## tungstia (WO3) (Cmcm)
TPSS results
remark: doubtful
hole mass (harmonic mean over directions): 1.621 m_e

## Bi2NaRbF8 (P2/m)
WC results
remark: doubtful
hole mass (harmonic mean over directions): 2.485 m_e

## SnGe2SiO8 (Imm2), at 4 GPa
DFT-PBEsol results
hole mass (harmonic mean over directions): 1.280 m_e

## B1 calcium monosulfide
GLLB-SC results
hole mass (harmonic mean over directions): 0.615 m_e

## NbBiPb2O6 (Amm2), uniaxially strained by +2% along [001], zero transverse strain
DFT-PBE results
remark: doubtful
hole mass (harmonic mean over directions): 0.795 m_e

## AlB3N4 (Amm2), pressure: 1 GPa
GFN1-xTB (tight binding) results
remark: doubtful: it relaxed to a cell whose proportions differ from the given one's by over 8%
hole mass (harmonic mean over directions): 1.420 m_e

## Al3Ga2CuO8 (P1)
BLYP results
hole mass (harmonic mean over directions): 6.088 m_e

## La2GeBr2 (R-3m)
LDA (VWN) results
remark: doubtful
hole mass (harmonic mean over directions): 0.821 m_e

## In8TeSSe6 (Cm), -0.8% biaxial strain in the (100) plane
DFT-r2SCAN results
hole mass (harmonic mean over directions): 0.261 m_e

## tetragonal calcium titanium trioxide, uniaxially strained by -3% along [110], zero transverse strain
GLLB-SC results
hole mass (harmonic mean over directions): 0.811 m_e

## Zr2HfGeO8 (Cm)
DFT-r2SCAN results
remark: doubtful
hole mass (harmonic mean over directions): 7.774 m_e

## hexagonal GST225, ε_[11-20] = +1%, uniaxial
rev-vdW-DF2 results
remark: doubtful: the gap is so narrow that the bands may be inverted
hole mass (harmonic mean over directions): 0.040 m_e